Computed values

With scalar-relativistic CCSD(T), we obtain for an isolated pair of neutral As and Pb atoms (lowest electronic state found, relative to the separate atoms) (remark: not checked against measurements; lacks spin-orbit coupling, which matters here) an E_int at R = 1.1 Å of 144.2 eV, an E_int at R = 1.2 Å of 91.79 eV, an E_int at R = 1.3 Å of 58.93 eV, an E_int at R = 1.4 Å of 37.84 eV, an E_int at R = 1.5 Å of 24.00 eV and an E_int at R = 1.6 Å of 14.80 eV. Calculations on a two-atom system of uncharged B and Cs in free space (lowest electronic state found, relative to the separated-atom limit) with scalar-relativistic ωB97M-V (remark: not checked against measurements) yield an E_int at R = 1.2 Å of 30.59 eV, an E_int at R = 1.3 Å of 20.43 eV, an E_int at R = 1.4 Å of 13.70 eV, an E_int at R = 1.5 Å of 9.239 eV, an E_int at R = 1.6 Å of 6.248 eV and an E_int at R = 1.8 Å of 2.727 eV. With scalar-relativistic Hartree-Fock, we obtain for a two-atom system of uncharged Al and Tc in free space (lowest electronic state found, relative to the separated-atom limit) (remark: not checked against measurements) an E_int at R = 0.5 Å of 1086.0 eV, an E_int at R = 0.6 Å of 612.7 eV, an E_int at R = 0.7 Å of 374.9 eV, an E_int at R = 0.8 Å of 242.4 eV, an E_int at R = 0.9 Å of 158.7 eV and an E_int at R = 1 Å of 103.4 eV. Calculations on a two-atom system of uncharged Ag and Bi in free space (lowest electronic state found, relative to the separated-atom limit) with scalar-relativistic CCSD(T) (remark: not checked against measurements; lacks spin-orbit coupling, which matters here) yield an E_int at R = 2 Å of 2.637 eV, an E_int at R = 2.2 Å of -0.094 eV and an E_int at R = 2.4 Å of -1.155 eV. Calculations on an isolated pair of neutral Na and V atoms (lowest electronic state found, relative to the separate atoms) with scalar-relativistic PBE0 (remark: not checked against measurements) yield an E_int at R = 1 Å of 57.25 eV, an E_int at R = 1.1 Å of 37.09 eV, an E_int at R = 1.2 Å of 23.88 eV, an E_int at R = 1.3 Å of 15.48 eV, an E_int at R = 1.4 Å of 10.20 eV and an E_int at R = 1.5 Å of 6.885 eV. Calculations on a two-atom system of uncharged O and Xe in free space (lowest electronic state found, relative to the separated-atom limit) with scalar-relativistic MP2 (remark: not checked against measurements) yield an E_int at R = 0.5 Å of 867.3 eV, an E_int at R = 0.6 Å of 496.2 eV, an E_int at R = 0.7 Å of 302.9 eV, an E_int at R = 0.8 Å of 191.1 eV, an E_int at R = 0.9 Å of 119.7 eV and an E_int at R = 1 Å of 72.95 eV. Calculations on a two-atom system of uncharged Sb and Hg in free space (lowest electronic state found, relative to the separated-atom limit) with scalar-relativistic CCSD(T) (remark: not checked against measurements) yield an E_int at R = 0.9 Å of 547.2 eV, an E_int at R = 1 Å of 350.2 eV, an E_int at R = 1.1 Å of 225.8 eV, an E_int at R = 1.2 Å of 146.5 eV, an E_int at R = 1.3 Å of 94.92 eV and an E_int at R = 1.4 Å of 61.75 eV. With scalar-relativistic PBE0, we obtain for an isolated pair of neutral He and O atoms (lowest electronic state found, relative to the separate atoms) (remark: not checked against measurements) an E_int at R = 0.05 Å of 3431.7 eV, an E_int at R = 0.07 Å of 2214.9 eV, an E_int at R = 0.1 Å of 1351.0 eV, an E_int at R = 0.125 Å of 970.0 eV, an E_int at R = 0.15 Å of 726.1 eV and an E_int at R = 0.2 Å of 435.8 eV. Calculations on a two-atom system of uncharged Ca and Ir in free space (lowest electronic state found, relative to the separated-atom limit) with scalar-relativistic LDA (remark: not checked against measurements; lacks spin-orbit coupling, which matters here) yield an E_int at R = 1.6 Å of 1.461 eV, an E_int at R = 1.8 Å of -2.807 eV and an E_int at R = 2 Å of -3.921 eV. Calculations on an isolated pair of neutral Fe and Ag atoms (lowest electronic state found, relative to the separate atoms) with scalar-relativistic r²SCAN (remark: not checked against measurements) yield an E_int at R = 0.3 Å of 7849.4 eV, an E_int at R = 0.35 Å of 5275.8 eV, an E_int at R = 0.4 Å of 3669.0 eV, an E_int at R = 0.45 Å of 2634.2 eV, an E_int at R = 0.5 Å of 1940.5 eV and an E_int at R = 0.6 Å of 1033.3 eV. Calculations on an isolated pair of neutral Kr and Pt atoms (lowest electronic state found, relative to the separate atoms) with scalar-relativistic Hartree-Fock (remark: not checked against measurements) yield an E_int at R = 0.35 Å of 9575.7 eV, an E_int at R = 0.4 Å of 6599.3 eV, an E_int at R = 0.45 Å of 4654.7 eV, an E_int at R = 0.5 Å of 3308.0 eV, an E_int at R = 0.6 Å of 1752.9 eV and an E_int at R = 0.7 Å of 1009.5 eV. With scalar-relativistic ωB97M-V, we obtain for a two-atom system of uncharged O and Rb in free space (lowest electronic state found, relative to the separated-atom limit) (remark: not checked against measurements) an E_int at R = 0.15 Å of 9846.5 eV, an E_int at R = 0.2 Å of 5728.7 eV, an E_int at R = 0.25 Å of 3690.5 eV, an E_int at R = 0.3 Å of 2442.4 eV, an E_int at R = 0.35 Å of 1665.7 eV and an E_int at R = 0.4 Å of 1171.8 eV.